Computed values

| compound | space group | system | method | result |
|---|---|---|---|---|
| Ba$_2$PbO$_3$ | P2$_1$/c | - | HSE06 hybrid DFT | net magnetic moment 0.0 μB/atom |
| Li$_2$SnS$_3$ | Cc | - | r²SCAN+rVV10 | bulk modulus 35 GPa |
| BaBi2O4 | C2/m | - | r²SCAN+rVV10 | density 7.78 g/cm³; energy above competing phases -11 meV/atom; cohesive energy 4.52 eV/atom |
| Zr2CuSi2 | C2/m | (20-1) surface | r2SCAN meta-GGA | work function 3.2 eV |
| (10-1) RbZnPO$_4$ surface | P2$_1$ | - | r2SCAN meta-GGA | surface energy 0.5 J/m2 |
| NaGaVO$_4$ | P2/c | - | r²SCAN+U | formation energy -2.2 eV/atom |
| BaIn | Cmcm | - | rev-vdW-DF2 | volume 39 Å³/atom |
| ScZrN | P-6m2 | - | r2SCAN meta-GGA | width of the hyperbolic range of photon energy 0.00 eV; chroma C* 6; lightness L* 77; redness a* 0.00; yellowness b* 6; least plasma energy over polarisations 1.35 eV |
| DyMg$_5$Bi$_4$ | P-3m1 | - | Meep, on r²SCAN | wire-grid extinction ratio at 193 nm 9.2 dB; wire-grid transmittance at 193 nm 28 % |
| Ta5Ge3 | I4/mcm | - | r2SCAN meta-GGA | ratio of the second-greatest to the greatest of the three principal plasma energies 0.78; share of sunlight that a flat surface absorbs 45 %; transmittance of daylight through a film 10 nm thick 20 %; plasmonic quality −ε1/ε2 at 250 nm 0.00; reflectance at 250 nm 43 %; contrast of the reflectance between polarisations at 250 nm 0 points |
| huttonite (ThSiO$_4$) | - | - | r2SCAN meta-GGA | lattice thermal conductivity in r2SCAN at 300 K in the best direction 4.42 W/(m K) |
| Ga$_2$GeSe | I-42d | temperature: 300, grain: 1 | HSE06 hybrid DFT | lattice thermal conductivity in its best direction at 300 K by the Boltzmann equation in HSE06 9.19 W/(m K); mean lattice thermal conductivity with one isotope of each element at 300 K by the Boltzmann equation in HSE06 9.32 W/(m K); share of the heat-carrying phonons' scattering that is by four-phonon collisions at 300 K by the Boltzmann equation in HSE06 9.7 %; free path beyond which half of the heat is carried at 300 K by the Boltzmann equation in HSE06 86.0 nm; lattice thermal conductivity along a at 300 K by the Boltzmann equation in HSE06 9.19 W/(m K); lattice thermal conductivity along b at 300 K by the Boltzmann equation in HSE06 9.19 W/(m K) |
| (101) SrSi$_6$N$_8$ surface | Imm2 | - | r2SCAN meta-GGA | surface energy 2.3 J/m2 |
| Fe$_8$Ir | I4/mmm | - | r2SCAN meta-GGA | ratio of the second-greatest to the greatest of the three principal plasma energies 0.92; share of sunlight that a flat surface absorbs 39 %; transmittance of daylight through a film 10 nm thick 23 %; plasmonic quality −ε1/ε2 at 250 nm 0.71; reflectance at 250 nm 56 %; contrast of the reflectance between polarisations at 250 nm 2 points |
| CuNi$_4$Se$_8$ | F-43m | - | r2SCAN meta-GGA | bulk modulus 64 GPa |
| Ca$_2$Er$_3$Te$_6$ | C2/m | - | r2SCAN meta-GGA | phonon-limited resistivity at 300 K along the best direction in r2SCAN 32.96 μΩ cm |